DFT results

At the DFT (r2SCAN) level, H at an interstitial site in amorphous Sn-Zn oxide (Sn:Zn = 1:1 at. ratio) (-1 charge state, Zn–OH–Sn hydroxyl, d(Zn–O) = 1.90 Å, d(Sn–O) = 2.19 Å, d(H···O) = 1.8 Å to the next O) (remark: a learned potential made the glass; this method's wavenumbers just missed their lab check) shows a harmonic O-H stretching frequency of 3465 cm^-1, an O–H bond length of 0.976 Å and a Bader charge of the hydrogen atom of 0.60 e.
At the r2SCAN+rVV10 level, AlN:Ca,Zr (16.7 and 16.7 cat%, respectively), layered hexagonal structure with the layers fixed flat (film constrained in plane to the (0001) net of the wurtzite phase, equibiaxial strain +3%, alloy modeled by one Al₃₂Ca₈Zr₈N₄₈ SQS) (remark: not checked against measurements) shows a ΔE relative to the wurtzite film of 150.8 meV per formula unit.
At the rev-vdW-DF2 level, the band of the O-H stretch of weakly hydrogen-bonded OH bonded to Si (the lower in wavenumber of 2 such; 3 modes per cell) at the reacting site before the step O-H* + Si(nPr)(OMe)3 → O-Si(OMe)3* + C3H8 on SiO₂(101) (α-cristobalite, 4.9 single silanols/nm²) (lateral cell size 1.6 nm²) (remark: such values missed their lab check in r2SCAN+rVV10) shows an intensity-weighted average harmonic wavenumber of 3539 cm^-1.
At the transition-state theory on RPBE//r2SCAN+rVV10 level, the etch step (*N)2(*NH)SiBr + H2O(g) → (*N)2(*NH)Si(OH) + HBr(g) (H2O replacing Br) on β-Si3N4(0001) with 6.0 NH2 and 6.0 NH per nm² (1.50 nm² cell) (remark: r2SCAN+rVV10 missed its lab check on barriers; the saddle may be that of another motion) shows a log10 of the elementary-step rate per free surface site in s⁻¹ from the gas at p = 1 Torr and T = 25 °C of -16.3, a log10 of the elementary-step rate per free surface site in s⁻¹ from the gas at p = 1 Torr and T = 250 °C of -7.8 and a log10 of the elementary-step rate per free surface site in s⁻¹ from the gas at p = 1 Torr and T = 600 °C of -3.1.